{"formula": "Re3MoS4Te4", "sg": "#160", "xc": "DFT (PBE)", "remark": "doubtful: the average over energy may be far from the value at the Fermi level itself, and can even change the other way", "density of electronic states g(E) within roughly 0.4 eV on either side of the Fermi level [states/eV per atom]": 0.257}
{"formula": "ordered Hf0.5Zr0.5N", "sg": "#12", "xc": "r2SCAN+SOC", "density of electronic states g(E) within roughly 0.4 eV on either side of the Fermi level [states/eV per atom]": 0.300}